Computed values

We ran DFT (r2SCAN) on BaZnPF (P4/nmm, No. 129) and found that its highest phonon frequency is 366 cm-1, its highest longitudinal phonon frequency at gamma is 366 cm-1, its mean phonon frequency is 175 cm-1, its Debye temperature of the mean phonon frequency is 336 K, its widest phonon gap is 28 cm-1 and its zero point energy is 32.6 meV/atom.